Computed values

1. second transition state in the aqueous cleavage of the Si-B bond of SiH2(OH)-BH3⁻ (a cluster model of boron-doped silicon) by acid hydrolysis with H3O⁺, 3 further explicit waters, etchant at 1 mol/L, direct path with no adduct; at this point: Si-O forms and Si-B breaks: B3LYP-D4/C-PCM length of the Si–B bond to the leaving group 2.405 Å, magnitude of the imaginary frequency ν‡ 85 cm^-1, length of the partially formed Si-O bond 2.550 Å, angle between the incoming and leaving groups at the reaction center 155 degrees